First-principles data

Compound & Space group & Case & Functional & Result \\
\hline
(110)-oriented RhNi$_4$ surface & I4/mmm & d$_{slab}$ = 7.2 Å & r²SCAN & magnetic moment per atom 0.85 μB per atom \\
HfMoN & P4/nmm & Se replacing N, 1 out of 8 & HSE06 & density of states within about 0.4 eV of the Fermi energy 0.287 states/eV per atom \\
Ca2Ir4Ga3Sn & P-4m2 & neutral Ga interstitial, 30-atom cell & TM & density of states within about 0.4 eV of the Fermi energy 0.399 states/eV per atom \\
(110)-oriented RuRhZnSn surface & F$\bar{4}$3m & d$_{slab}$ = 4.4 Å & HISS+SOC & calculated bandgap 0.00 eV \\